Q: What does HSE give for the Si_i defect in β-silicon nitride (net spin 1 μB at charge -1 and 0 μB at charge -2)?
A: The mass-weighted displacement ΔQ between the charge states (-1/-2) is 4.29 amu^½ Å and the largest displacement of an atom between the charge states (-1/-2) is 0.41 Å.

Q: What does HSE give for the Ta_Hf defect in HfO2 (hafnium oxide) [Pca2_1] (net spin 1 μB at charge -4 and 0 μB at charge -5) (remark: an unsure charge correction)?
A: The mass-weighted displacement ΔQ between the charge states (-4/-5) is 2.55 amu^½ Å and the largest displacement of an atom between the charge states (-4/-5) is 0.13 Å.

Q: What does HISS give for the Pt_Si defect in diamond cubic silicon (net spin 0 μB at charge 0 and 1 μB at charge -1) (remark: the spin is unsure)?
A: The mass-weighted displacement ΔQ between the charge states (0/-1) is 2.18 amu^½ Å and the largest displacement of an atom between the charge states (0/-1) is 0.13 Å.

Q: What does DD-r2SCAN give for Ru on Al's site in α-Al2O3 [R-3c] (net spin 2 μB at charge +1 and 1 μB at charge 0)?
A: The mass-weighted displacement ΔQ between the charge states (+1/0) is 0.95 amu^½ Å and the largest displacement of an atom between the charge states (+1/0) is 0.10 Å.

Task: estimate the HISS result for Ge on Zr's site in monoclinic ZrO2 [P21/c] (net spin 1 μB at charge +1 and 0 μB at charge 0).
Answer: mass-weighted displacement ΔQ between the charge states (+1/0) 2.58 amu^½ Å and largest displacement of an atom between the charge states (+1/0) 0.14 Å

Task: estimate the DD-r2SCAN result for the Pt_Ga defect in wurtzite gallium nitride (net spin 2 μB at charge -1 and 1 μB at charge -2).
Answer: mass-weighted displacement ΔQ between the charge states (-1/-2) 5.10 amu^½ Å and largest displacement of an atom between the charge states (-1/-2) 0.35 Å

Task: estimate the HISS result for the Cd_Si defect in 4H-silicon carbide [P6_3mc] (on the hexagonal site of Si, net spin 1 μB at charge -1 and 0 μB at charge -2).
Answer: mass-weighted displacement ΔQ between the charge states (-1/-2) 0.89 amu^½ Å and largest displacement of an atom between the charge states (-1/-2) 0.06 Å

Q: What does HSE give for the V_Si defect in low quartz (silica) (net spin 0 μB at charge -2 and 1 μB at charge -3) (remark: an unsure charge correction)?
A: The mass-weighted displacement ΔQ between the charge states (-2/-3) is 7.73 amu^½ Å and the largest displacement of an atom between the charge states (-2/-3) is 1.14 Å.

Task: estimate the r²SCAN result for a vacancy of In next to a vacancy of O in InGaZnO4 [P2/m] (with its cations ordered, on the In site with 6 O neighbours at a mean 2.19 Å and the O site with 3 In + 1 Zn neighbours at a mean 2.12 Å, net spin 1 μB at charge 0 and 0 μB at charge -1).
Answer: mass-weighted displacement ΔQ between the charge states (0/-1) 1.63 amu^½ Å and largest displacement of an atom between the charge states (0/-1) 0.10 Å

Task: estimate the HISS result for the N_O defect in monoclinic gallium oxide (on the O site with 3 Ga neighbours at a mean 1.91 Å, net spin 1 μB at charge +2 and 0 μB at charge +1, in a metastable form at charge +1).
Answer: mass-weighted displacement ΔQ between the charge states (+2/+1) 4.76 amu^½ Å and largest displacement of an atom between the charge states (+2/+1) 0.46 Å